DFT results

DFT (r2SCAN) gives monoclinic Mg2BN2Br (space group #15) a mass density of 3.01 g/cc, an energy above the convex hull of competing phases of 0 meV/atom and a cohesive energy of 4.69 eV atom⁻¹. In experiments on Mg2BN2Br (monoclinic), the density is 3.004 g/cm³ (powder, X-ray density).
DFT (r2SCAN) gives the (0001) facet of rhombohedral Ti2Cr2C3 (space group #166) (no spin) a workfunction of 4.3 eV.
an independent-particle absorption spectrum (r²SCAN, shifted to HSE06's gap) predicts that Mn3Ge5Br16 (space group Cm) (gap: HSE06, wavelength: 589, thickness: 500) has a calculated absorption onset offset E_onset − Eg of 0.20 eV, a n at 589 nm of 2.21 and a Δn(589 nm) of 0.058.
DFT (r2SCAN) predicts that cubic Ta3Al (space group #223) has a modulus of rigidity of 38 GPa and an elastic modulus (E) of 107 GPa.
DFT (r2SCAN) predicts that the (110) facet of monoclinic Pt5Ge (space group #12) has a surface energy γ of 1.5 J/m^2.
DFT (r2SCAN) gives neutral V_Se in spinel CdSc2Se4 (Se-rich) a defect formation enthalpy ΔHf of 2.9 eV.
HSE06+D3 predicts that delafossite silver indium oxide (space group #166) has a net spin moment of 0.0 μB/atom.
DFT (r2SCAN) gives the (110) facet of orthorhombic lithium gallium oxide (space group #33) a surface energy γ of 1.4 J/m^2.